Relaxed structures from a DFT study of K on Al's site in Al2SbAs (P-4m2)

They can include metastable forms and reference structures, such as a clean host or a free molecule. Learned potentials proposed many of the starting structures, and made any amorphous part.

A periodic cell (Al23As12KSb12, net moment 2 μB), relaxed in HSE06:
48
Lattice="-4.1789 -8.3578 -5.9181 4.1789 -8.3578 5.9181 -8.3578 4.1789 5.9181" pbc="T T T"
K -4.026 -6.253 -3.334
As -6.869 -6.237 -2.76
Al -2.086 -12.538 -1.64
Al -6.423 -8.345 -1.614
Al -6.448 -4.133 -1.611
Al -1.951 -8.409 -1.485
Al -1.982 -4.069 -1.481
Sb -4.218 -8.316 -0.114
Sb -4.235 -4.174 -0.105
Sb -8.452 -4.125 0.062
Al -4.226 -10.431 1.479
Al -4.193 -6.249 1.514
Al -4.101 -2.073 1.5
Al -0.029 -10.632 1.59
Al 0.005 -6.257 1.58
Al -8.336 -6.241 1.599
Al -8.159 -2.034 1.591
Al 0.065 -1.878 1.597
As -2.161 -10.453 2.879
As -6.267 -10.442 2.892
As -6.238 -6.261 2.928
As -2.114 -6.252 2.886
As 2.064 -6.276 2.94
As -6.096 -2.081 2.946
As -2.06 -2.039 2.896
As 2.04 -10.465 2.953
As -10.404 -6.217 2.972
As -9.621 -2.051 3.509
Al -2.131 -8.356 4.236
Al -2.097 -4.148 4.234
Al -6.302 -12.516 4.269
Al -6.282 -8.37 4.269
Al 2.061 -8.349 4.292
Al -6.235 -4.178 4.291
Al -6.247 0.026 4.289
Sb -8.379 -12.328 5.837
Sb -8.363 -8.542 5.835
Sb -0.054 -8.345 5.841
Sb -0.026 -4.173 5.833
Sb -4.194 -8.347 5.876
Sb -4.156 -4.173 5.884
Sb -8.245 -4.272 6.014
Sb -4.232 -0.008 5.988
Sb -8.255 0.115 6.011
Al -0.235 -6.254 7.418
Al -4.278 -6.264 7.468
Al -4.213 -2.115 7.514
As -2.24 -6.258 8.843

A periodic cell (Al23As12KSb12, charge -1, net moment 1 μB), relaxed in HSE06:
48
Lattice="-4.1789 -8.3578 -5.9181 4.1789 -8.3578 5.9181 -8.3578 4.1789 5.9181" pbc="T T T"
K -3.78 -6.22 -3.4
As -6.659 -6.265 -3.006
Al -2.117 -12.557 -1.653
Al -6.429 -8.294 -1.678
Al -6.471 -4.237 -1.668
Al -1.939 -8.402 -1.475
Al -1.95 -4.117 -1.455
Sb -4.239 -8.331 -0.14
Sb -4.251 -4.195 -0.142
Sb -8.455 -4.134 0.031
Sb 0.094 -4.029 0.146
Al -4.236 -10.445 1.453
Al -4.202 -6.26 1.486
Al -4.089 -2.101 1.474
Al -0.022 -10.666 1.622
Al -8.357 -6.251 1.578
Al -0.009 -6.275 1.553
Al -8.219 -2.064 1.609
Al 0.083 -1.859 1.625
As -6.279 -10.454 2.878
As -2.181 -10.497 2.877
As -6.251 -6.262 2.907
As -2.129 -6.273 2.874
As 2.053 -6.293 2.922
As -6.096 -2.094 2.894
As -2.059 -2.042 2.888
As 2.045 -10.504 2.984
As -10.395 -6.221 2.995
As -9.42 -2.076 3.679
Al -6.303 -8.37 4.248
Al -2.153 -8.389 4.223
Al -2.116 -4.157 4.218
Al -6.333 -12.53 4.271
Al 2.046 -8.364 4.287
Al -6.278 -4.169 4.275
Al -6.298 -0.02 4.293
Sb -8.405 -12.324 5.844
Sb -8.39 -8.54 5.814
Sb -0.076 -8.354 5.831
Sb -0.054 -4.211 5.831
Sb -4.218 -8.377 5.867
Sb -4.184 -4.188 5.864
Sb -4.23 -0.01 5.943
Sb -8.256 -4.333 6.041
Al -4.293 -6.282 7.461
Al -0.246 -6.283 7.456
Al -4.22 -2.114 7.484
As -2.263 -6.283 8.851

A periodic cell (Al23As12KSb12, charge -2), relaxed in HSE06:
48
Lattice="-4.1789 -8.3578 -5.9181 4.1789 -8.3578 5.9181 -8.3578 4.1789 5.9181" pbc="T T T"
K -3.789 -6.262 -3.461
As -6.665 -6.248 -2.976
Al -6.422 -8.289 -1.67
Al -6.465 -4.204 -1.669
Al -2.052 -12.506 -1.596
Al -1.929 -8.392 -1.479
Al -1.948 -4.103 -1.48
Sb -4.231 -8.32 -0.124
Sb -4.24 -4.173 -0.145
Sb -0.051 -16.554 -0.007
Sb -0.031 -12.675 -0.013
Sb -8.46 -4.121 0.019
Sb 0.09 -4.085 0.148
Al -4.263 -10.425 1.496
Al -4.198 -6.235 1.493
Al -4.083 -2.082 1.483
Al -0.027 -10.602 1.558
Al 0.013 -6.258 1.601
Al -8.36 -6.226 1.589
Al -8.226 -2.047 1.592
Al 0.088 -1.909 1.562
As -2.174 -10.46 2.875
As -6.303 -10.432 2.935
As -6.245 -6.235 2.913
As -2.129 -6.248 2.898
As -6.1 -2.078 2.889
As -2.044 -2.039 2.889
As 2.017 -10.481 2.97
As 2.066 -6.271 2.988
As -10.413 -6.213 2.987
As -9.443 -2.063 3.646
Al -2.159 -8.37 4.241
Al -2.118 -4.133 4.245
Al -6.393 -12.544 4.311
Al 2.106 -8.383 4.322
Al -6.373 -8.317 4.299
Al -6.281 -4.143 4.286
Al -6.298 -0.008 4.297
Sb -0.058 -8.342 5.826
Sb -0.041 -4.179 5.846
Sb -4.235 -8.348 5.865
Sb -4.19 -4.163 5.889
Sb -4.228 0.002 5.955
Sb -8.253 -4.253 6.06
Al -4.301 -6.27 7.48
Al -0.231 -6.27 7.454
Al -4.23 -2.091 7.523
As -2.25 -6.275 8.844

A periodic cell (Al23As12KSb12, charge -1, net moment 1 μB), relaxed in HSE06:
48
Lattice="-4.1789 -8.3578 -5.9181 4.1789 -8.3578 5.9181 -8.3578 4.1789 5.9181" pbc="T T T"
K -3.902 -6.212 -3.43
As -6.753 -6.27 -2.9
Al -2.121 -12.555 -1.666
Al -6.431 -8.319 -1.645
Al -6.469 -4.217 -1.64
Al -1.951 -8.39 -1.5
Al -1.966 -4.128 -1.476
Sb -4.229 -8.332 -0.131
Sb -4.244 -4.194 -0.129
Sb -8.457 -4.127 0.044
Sb 0.078 -4.038 0.122
Al -4.23 -10.444 1.46
Al -4.197 -6.261 1.493
Al -0.01 -6.272 1.547
Al -4.094 -2.102 1.488
Al -0.028 -10.652 1.604
Al -8.355 -6.252 1.576
Al -8.215 -2.054 1.608
Al 0.077 -1.872 1.611
As -6.278 -10.46 2.876
As -2.174 -10.495 2.88
As -6.248 -6.261 2.906
As -2.121 -6.272 2.878
As 2.048 -6.301 2.922
As -6.103 -2.09 2.902
As -2.057 -2.046 2.895
As 2.033 -10.506 2.969
As -10.403 -6.221 2.983
As -9.532 -2.072 3.584
Al -6.283 -8.373 4.239
Al -2.139 -8.385 4.226
Al -2.107 -4.161 4.227
Al -6.317 -12.537 4.264
Al 2.042 -8.375 4.28
Al -6.273 -4.17 4.273
Al -6.292 -0.009 4.291
Sb -8.4 -12.345 5.822
Sb -8.381 -8.516 5.785
Sb -0.067 -8.361 5.839
Sb -0.044 -4.207 5.837
Sb -4.207 -8.373 5.863
Sb -4.183 -4.188 5.864
Sb -8.27 -4.319 6.018
Sb -4.239 -0.021 5.958
Al -0.244 -6.283 7.449
Al -4.301 -6.282 7.458
Al -4.227 -2.124 7.493
As -2.269 -6.283 8.839

A periodic cell (Al23As12KSb12, charge +3, net moment 1 μB), relaxed in HSE06:
48
Lattice="-4.1789 -8.3578 -5.9181 4.1789 -8.3578 5.9181 -8.3578 4.1789 5.9181" pbc="T T T"
As -7.026 -6.637 -2.192
Al -2.116 -8.377 -1.753
Al -2.071 -4.207 -1.678
Al -2.117 -12.419 -1.617
Al -6.023 -8.783 -1.634
Al -6.384 -4.292 -1.285
Sb -8.343 -8.08 -0.283
Sb -4.048 -8.476 0.024
Sb -4.093 -4.244 -0.045
Sb -4.09 -12.673 0.14
Sb -12.445 -4.129 0.119
Sb -8.521 -4.051 0.094
Al -4.044 -6.324 1.507
Al -4.118 -2.158 1.544
Al 0.012 -2.192 1.477
Al -4.147 -10.523 1.644
Al -8.359 -6.176 1.588
Al -8.347 -1.974 1.616
K -0.82 -13.941 1.746
Al 0.089 -6.415 1.651
Al -0.011 -10.406 2.007
As -10.49 -6.279 2.839
As -6.154 -6.207 2.765
As -2.018 -2.382 2.881
As -10.394 -2.097 2.905
As -6.213 -2.066 2.856
As -6.255 -10.352 2.97
As -2.005 -6.459 2.952
As -2.163 -10.608 3.137
As 2.147 -10.343 3.09
Al -6.162 -4.156 4.146
Al -6.122 -8.185 4.202
Al -6.345 0.008 4.172
Al -6.334 -12.475 4.307
Al -1.951 -4.391 4.339
Al -2.061 -8.454 4.421
Al 2.209 -8.226 4.421
Sb -8.257 -7.406 5.601
Sb -8.307 -4.435 5.692
Sb -4.13 -4.083 5.799
Sb -8.341 -0.203 5.848
Sb -4.179 -8.259 5.939
Sb 0.067 -8.381 5.953
Al -4.306 -6.124 7.448
Al -4.054 -2.055 7.453
Al -0.25 -6.42 7.659
As -2.333 -6.198 8.883
As -6.135 -1.996 8.857

A periodic cell (Al23As12KSb12), relaxed in HSE06:
48
Lattice="-4.1789 -8.3578 -5.9181 4.1789 -8.3578 5.9181 -8.3578 4.1789 5.9181" pbc="T T T"
As -2.109 -10.374 -2.958
As -6.247 -6.275 -2.965
Al -2.171 -12.433 -1.608
Al -6.304 -8.264 -1.566
Al -2.101 -8.266 -1.602
Al -6.315 -4.277 -1.574
Al -2.091 -4.283 -1.632
Sb -4.185 -8.352 0.016
Sb 0.004 -8.354 0.003
Sb -4.167 -4.172 -0.035
Sb -4.174 -12.554 0.086
Sb -8.362 -8.366 0.07
Sb -8.353 -4.132 0.076
K -0.009 -14.622 0.616
Al -4.218 -10.424 1.632
Al -8.358 -6.25 1.608
Al -4.112 -6.236 1.554
Al -4.159 -2.116 1.597
Al 0.029 -6.259 1.683
Al -8.355 -2.091 1.734
Al -0.084 -10.384 1.813
Al -0.064 -2.15 1.817
As 2.06 -10.531 2.944
As -6.194 -6.214 2.895
As -10.461 -2.104 2.916
As -6.308 -10.451 3.045
As -2.075 -6.26 3.011
As -6.211 -2.089 2.987
As -2.179 -10.458 3.068
As 2.124 -6.263 3.07
As -2.152 -2.082 3.075
Al -6.167 -12.639 4.292
Al 2.03 -8.468 4.28
Al -6.178 -8.26 4.28
Al -6.234 -4.178 4.329
Al -6.229 -0.001 4.338
Al -2.091 -8.347 4.384
Al -2.081 -4.188 4.398
Sb -8.353 -7.538 5.559
Sb -8.344 3.365 5.564
Sb -8.359 0.004 5.911
Sb -4.177 -8.391 5.981
Sb 0.024 -8.358 5.956
Sb -4.184 -4.174 5.975
Al -4.202 -6.28 7.522
Al 0.06 -6.302 7.595
Al -4.19 -2.087 7.566
As -2.077 -6.327 8.818

A periodic cell (Al23As12KSb12, charge +2), relaxed in DD-RSH-CAM with forces of up to 0.11 eV/Å left:
48
Lattice="-4.1789 -8.3578 -5.9181 4.1789 -8.3578 5.9181 -8.3578 4.1789 5.9181" pbc="T T T"
As -7.034 -6.635 -2.17
Al -2.063 -8.277 -1.757
Al -2.127 -12.438 -1.666
Al -1.998 -4.26 -1.662
Al -6.016 -8.775 -1.616
Al -6.382 -4.285 -1.255
Sb -8.349 -8.071 -0.264
Sb -4.014 -8.468 0.02
Sb -4.062 -4.236 -0.044
Sb 0.024 -16.53 0.113
Sb -4.074 -12.684 0.128
Sb -8.542 -4.027 0.103
Al 0.027 -2.074 1.439
Al -4.051 -6.316 1.514
Al -4.133 -10.528 1.631
Al 0.093 -6.397 1.622
Al -8.382 -6.153 1.605
Al -4.12 -2.158 1.564
Al -8.4 -1.971 1.688
K -0.826 -13.927 1.818
Al -0.005 -10.444 1.944
As -6.164 -6.212 2.778
As -1.997 -6.46 2.947
As -10.504 -6.224 2.872
As -1.995 -2.363 2.876
As -6.222 -2.071 2.87
As -10.495 -2.046 2.851
As -6.244 -10.383 2.953
As -2.146 -10.628 3.122
As 2.132 -10.406 3.056
Al -6.113 -8.221 4.189
Al -6.173 -4.163 4.171
Al -6.359 0.003 4.196
Al -6.39 -12.492 4.332
Al -1.934 -4.385 4.323
Al -2.053 -8.467 4.41
Al 2.228 -8.305 4.37
Sb -8.274 -7.513 5.565
Sb -8.303 -4.445 5.74
Sb -4.112 -4.097 5.794
Sb 0.084 -8.399 5.934
Sb -4.171 -8.294 5.936
Sb -8.326 -0.13 5.919
Al -4.302 -6.148 7.441
Al -4.055 -2.06 7.443
Al -0.238 -6.439 7.648
As -6.141 -2.031 8.838
As -2.32 -6.213 8.876

A periodic cell (Al23As12KSb12, charge +1, net moment 1 μB), relaxed in DD-RSH-CAM with forces of up to 0.13 eV/Å left:
48
Lattice="-4.1789 -8.3578 -5.9181 4.1789 -8.3578 5.9181 -8.3578 4.1789 5.9181" pbc="T T T"
As -6.238 -6.263 -2.969
As -2.027 -10.379 -2.852
Al -2.169 -4.269 -1.707
Al -2.152 -12.497 -1.563
Al -2.106 -8.221 -1.551
Al -6.304 -4.248 -1.603
Al -6.324 -8.231 -1.543
Sb -4.21 -8.349 0.04
Sb 0.011 -8.139 0.023
Sb -4.18 -4.177 -0.034
Sb -4.181 -12.548 0.081
Sb -8.392 -8.362 0.071
Sb -8.349 -4.136 0.053
K -0.013 -14.832 0.634
Al -4.214 -10.435 1.643
Al -8.353 -6.243 1.597
Al -4.146 -6.23 1.574
Al -4.147 -2.111 1.575
Al -0.096 -10.227 1.69
Al 0.03 -6.114 1.74
Al -8.342 -2.087 1.697
Al -0.033 -1.996 2.026
As -6.236 -6.234 2.933
As -10.445 -2.11 2.89
As -6.322 -10.517 3.041
As -2.146 -10.444 3.023
As -2.089 -6.213 3.004
As -6.203 -2.11 2.953
As 2.151 -6.286 3.077
As -2.185 -2.063 3.12
Al 2.013 -8.545 4.248
Al -6.136 -12.726 4.256
Al -6.158 -8.336 4.261
Al -2.057 -8.339 4.34
Al -6.253 -4.167 4.328
Al -6.199 -0.019 4.267
Al -2.1 -4.176 4.422
Sb -8.314 -7.667 5.591
Sb -8.332 3.121 5.554
Sb -8.383 0.202 5.776
Sb -4.144 -8.404 5.934
Sb 0.04 -8.358 5.937
Sb -4.207 -4.175 5.969
Al -4.208 -6.301 7.473
Al -4.185 -2.094 7.549
Al 0.085 -6.3 7.567
As -2.065 -6.364 8.746
As -6.333 -6.368 8.766

A periodic cell (Al23As12KSb12, net moment 2 μB), relaxed in DD-RSH-CAM:
48
Lattice="-4.1789 -8.3578 -5.9181 4.1789 -8.3578 5.9181 -8.3578 4.1789 5.9181" pbc="T T T"
K -4.027 -6.254 -3.325
As -6.876 -6.237 -2.758
Al -2.081 -12.539 -1.64
Al -6.42 -8.348 -1.616
Al -6.446 -4.129 -1.613
Al -1.951 -8.407 -1.488
Al -1.981 -4.071 -1.484
Sb -4.218 -8.315 -0.116
Sb -4.235 -4.175 -0.108
Sb -8.453 -4.126 0.06
Al -4.227 -10.43 1.479
Al -4.194 -6.249 1.514
Al -4.099 -2.075 1.499
Al -0.028 -10.636 1.591
Al 0.005 -6.257 1.578
Al -8.335 -6.24 1.601
Al -8.16 -2.035 1.591
Al 0.069 -1.873 1.598
As -2.161 -10.451 2.877
As -6.267 -10.441 2.893
As -6.237 -6.261 2.929
As -2.114 -6.252 2.884
As 2.063 -6.276 2.94
As -6.095 -2.082 2.943
As -2.056 -2.04 2.893
As 2.04 -10.464 2.954
As -10.403 -6.218 2.974
As -9.616 -2.052 3.511
Al -2.131 -8.355 4.234
Al -2.098 -4.149 4.233
Al -6.305 -12.515 4.27
Al -6.284 -8.37 4.27
Al 2.065 -8.349 4.292
Al -6.237 -4.177 4.29
Al -6.251 0.023 4.287
Sb -8.38 -12.316 5.845
Sb -8.363 -8.552 5.842
Sb -0.052 -8.347 5.839
Sb -0.024 -4.171 5.831
Sb -4.194 -8.348 5.875
Sb -4.156 -4.173 5.884
Sb -8.247 -4.275 6.015
Sb -4.234 -0.005 5.986
Sb -8.256 0.118 6.013
Al -0.24 -6.254 7.413
Al -4.279 -6.264 7.469
Al -4.213 -2.115 7.514
As -2.24 -6.257 8.845

A periodic cell (Al23As12KSb12, charge -1, net moment 1 μB), relaxed in DD-RSH-CAM:
48
Lattice="-4.1789 -8.3578 -5.9181 4.1789 -8.3578 5.9181 -8.3578 4.1789 5.9181" pbc="T T T"
K -3.774 -6.219 -3.395
As -6.656 -6.265 -3.014
Al -2.114 -12.558 -1.652
Al -6.43 -8.293 -1.682
Al -6.472 -4.238 -1.672
Al -1.94 -8.404 -1.476
Al -1.951 -4.115 -1.455
Sb -0.047 -16.492 -0.067
Sb -4.241 -8.33 -0.143
Sb -4.253 -4.196 -0.145
Sb -8.456 -4.134 0.031
Sb 0.095 -4.027 0.147
Al -4.237 -10.443 1.453
Al -4.202 -6.26 1.486
Al -4.088 -2.103 1.473
Al -0.023 -10.671 1.622
Al -8.356 -6.251 1.579
Al -0.009 -6.275 1.553
Al -8.22 -2.064 1.608
Al 0.085 -1.853 1.626
As -6.279 -10.454 2.879
As -2.182 -10.497 2.876
As -6.249 -6.263 2.908
As -2.129 -6.273 2.874
As 2.053 -6.294 2.923
As -6.096 -2.094 2.892
As -2.058 -2.042 2.887
As 2.043 -10.503 2.984
As -10.394 -6.223 2.996
As -9.413 -2.076 3.685
Al -6.306 -8.37 4.249
Al -2.154 -8.39 4.222
Al -2.116 -4.157 4.217
Al -6.336 -12.53 4.271
Al 2.049 -8.365 4.288
Al -6.279 -4.169 4.273
Al -6.298 -0.02 4.291
Sb -8.389 -8.55 5.821
Sb -0.075 -8.355 5.83
Sb -0.052 -4.211 5.831
Sb -4.22 -8.376 5.867
Sb -4.184 -4.187 5.864
Sb -4.23 -0.01 5.942
Sb -8.256 -4.335 6.041
Al -4.296 -6.281 7.462
Al -0.25 -6.283 7.454
Al -4.221 -2.114 7.486
As -2.265 -6.282 8.852

A periodic cell (Al23As12KSb12, charge -2), relaxed in DD-RSH-CAM:
48
Lattice="-4.1789 -8.3578 -5.9181 4.1789 -8.3578 5.9181 -8.3578 4.1789 5.9181" pbc="T T T"
K -3.784 -6.262 -3.451
As -6.662 -6.248 -2.983
Al -6.422 -8.288 -1.673
Al -6.466 -4.204 -1.673
Al -2.049 -12.507 -1.596
Al -1.93 -8.393 -1.48
Al -1.948 -4.102 -1.481
Sb -4.233 -8.319 -0.126
Sb -4.242 -4.174 -0.149
Sb -0.051 -16.539 0
Sb -0.031 -12.691 -0.006
Sb -8.462 -4.12 0.019
Sb 0.091 -4.084 0.149
Al -4.264 -10.424 1.496
Al -4.198 -6.234 1.493
Al -4.081 -2.084 1.483
Al -0.028 -10.608 1.558
Al 0.012 -6.259 1.602
Al -8.359 -6.226 1.59
Al -8.227 -2.046 1.591
Al 0.089 -1.904 1.562
As -2.175 -10.46 2.873
As -6.303 -10.432 2.936
As -6.244 -6.236 2.913
As -2.129 -6.248 2.898
As -6.1 -2.078 2.887
As -2.042 -2.039 2.888
As 2.015 -10.48 2.97
As 2.065 -6.272 2.989
As -10.413 -6.214 2.987
As -9.436 -2.063 3.652
Al -2.159 -8.37 4.24
Al -2.117 -4.132 4.244
Al -6.395 -12.544 4.311
Al 2.108 -8.383 4.323
Al -6.376 -8.318 4.299
Al -6.282 -4.143 4.284
Al -6.298 -0.008 4.295
Sb -0.058 -8.342 5.825
Sb -0.04 -4.179 5.846
Sb -4.237 -8.348 5.864
Sb -4.19 -4.162 5.889
Sb -4.227 0.002 5.954
Sb -8.252 -4.254 6.061
Al -4.303 -6.269 7.481
Al -0.234 -6.27 7.452
Al -4.231 -2.091 7.524
As -2.251 -6.274 8.844

A periodic cell (Al23As12KSb12, charge -1, net moment 1 μB), relaxed in DD-RSH-CAM with forces of up to 0.12 eV/Å left:
48
Lattice="-4.1789 -8.3578 -5.9181 4.1789 -8.3578 5.9181 -8.3578 4.1789 5.9181" pbc="T T T"
K -3.898 -6.212 -3.424
As -6.752 -6.27 -2.905
Al -2.118 -12.556 -1.666
Al -6.431 -8.32 -1.648
Al -6.47 -4.217 -1.643
Al -1.953 -8.392 -1.501
Al -1.967 -4.126 -1.476
Sb -4.231 -8.331 -0.133
Sb -4.246 -4.195 -0.132
Sb -8.459 -4.127 0.044
Sb 0.079 -4.037 0.123
Al -4.231 -10.443 1.46
Al -4.197 -6.261 1.493
Al -0.01 -6.272 1.547
Al -4.093 -2.104 1.488
Al -0.03 -10.657 1.604
Al -8.354 -6.253 1.577
Al -8.214 -2.054 1.606
Al 0.078 -1.868 1.611
As -6.278 -10.46 2.877
As -2.175 -10.495 2.878
As -6.247 -6.262 2.907
As -2.121 -6.272 2.878
As 2.047 -6.302 2.923
As -6.102 -2.09 2.901
As -2.055 -2.047 2.893
As 2.031 -10.505 2.969
As -10.402 -6.223 2.982
As -9.526 -2.072 3.589
Al -6.285 -8.373 4.24
Al -2.139 -8.385 4.225
Al -2.107 -4.161 4.226
Al -6.319 -12.537 4.264
Al 2.044 -8.376 4.282
Al -6.274 -4.169 4.272
Al -6.292 -0.009 4.289
Sb -8.399 -12.335 5.829
Sb -8.381 -8.525 5.792
Sb -0.066 -8.362 5.839
Sb -0.042 -4.207 5.836
Sb -4.208 -8.372 5.863
Sb -4.182 -4.188 5.864
Sb -8.27 -4.32 6.018
Sb -4.239 -0.021 5.957
Al -0.248 -6.283 7.447
Al -4.304 -6.281 7.459
Al -4.228 -2.124 7.495
As -2.271 -6.282 8.839

A periodic cell (Al23As12KSb12, charge +3, net moment 1 μB), relaxed in DD-RSH-CAM:
48
Lattice="-4.1789 -8.3578 -5.9181 4.1789 -8.3578 5.9181 -8.3578 4.1789 5.9181" pbc="T T T"
As -7.024 -6.636 -2.193
Al -2.117 -8.376 -1.756
Al -2.07 -4.205 -1.683
Al -2.116 -12.423 -1.614
Al -6.021 -8.784 -1.639
Al -6.382 -4.295 -1.288
Sb -8.34 -8.084 -0.284
Sb -4.047 -8.475 0.025
Sb -4.09 -4.243 -0.047
Sb -4.088 -12.675 0.142
Sb -12.444 -4.116 0.129
Sb -8.523 -4.051 0.093
Al -4.042 -6.323 1.507
Al -4.117 -2.157 1.543
Al 0.011 -2.19 1.475
Al -4.148 -10.524 1.645
Al -8.359 -6.179 1.59
Al -8.348 -1.972 1.617
K -0.823 -13.936 1.746
Al 0.089 -6.418 1.652
Al -0.014 -10.408 2.009
As -10.491 -6.281 2.84
As -6.154 -6.208 2.765
As -2.018 -2.386 2.88
As -10.398 -2.096 2.901
As -6.213 -2.066 2.855
As -6.256 -10.353 2.969
As -2.005 -6.462 2.953
As -2.166 -10.61 3.139
As 2.146 -10.34 3.09
Al -6.164 -4.157 4.145
Al -6.123 -8.189 4.201
Al -6.343 0.009 4.172
Al -6.338 -12.474 4.307
Al -1.948 -4.395 4.338
Al -2.06 -8.456 4.422
Al 2.215 -8.223 4.423
Sb -8.255 -7.412 5.601
Sb -8.309 -4.434 5.695
Sb -4.129 -4.079 5.796
Sb -8.341 -0.205 5.849
Sb -4.179 -8.257 5.939
Sb 0.07 -8.38 5.952
Al -4.309 -6.119 7.448
Al -4.057 -2.05 7.452
Al -0.248 -6.421 7.661
As -2.334 -6.198 8.882
As -6.135 -1.996 8.858

A periodic cell (Al23As12KSb12), relaxed in DD-RSH-CAM:
48
Lattice="-4.1789 -8.3578 -5.9181 4.1789 -8.3578 5.9181 -8.3578 4.1789 5.9181" pbc="T T T"
As -2.107 -10.375 -2.955
As -6.238 -6.276 -2.971
Al -2.17 -12.436 -1.607
Al -6.302 -8.262 -1.569
Al -2.101 -8.265 -1.603
Al -6.314 -4.279 -1.576
Al -2.091 -4.284 -1.635
Sb -4.185 -8.352 0.015
Sb 0.002 -8.356 0.005
Sb -4.167 -4.172 -0.036
Sb -0.004 -4.173 -0.005
Sb -4.174 -12.555 0.087
Sb -8.361 -8.366 0.069
Sb -8.351 -4.13 0.078
K -0.009 -14.621 0.606
Al -4.22 -10.424 1.633
Al -8.358 -6.25 1.609
Al -4.111 -6.236 1.555
Al -4.159 -2.116 1.598
Al 0.029 -6.259 1.682
Al -8.357 -2.091 1.737
Al -0.085 -10.385 1.818
Al -0.064 -2.15 1.822
As 2.061 -10.53 2.946
As -6.194 -6.216 2.896
As -10.47 -2.105 2.909
As -6.309 -10.451 3.044
As -2.074 -6.26 3.01
As -6.212 -2.089 2.988
As -2.182 -10.458 3.071
As 2.124 -6.263 3.069
As -2.155 -2.082 3.077
Al -6.165 -12.636 4.292
Al 2.031 -8.466 4.28
Al -6.177 -8.263 4.28
Al -6.236 -4.179 4.328
Al -6.23 0 4.338
Al -2.091 -8.346 4.383
Al -2.081 -4.189 4.397
Sb -8.352 -7.535 5.558
Sb -8.342 3.363 5.564
Sb -4.177 -8.392 5.983
Sb 0.024 -8.357 5.957
Sb -4.185 -4.173 5.974
Al -4.202 -6.279 7.523
Al 0.062 -6.303 7.597
Al -4.191 -2.087 7.565
As -2.076 -6.325 8.819
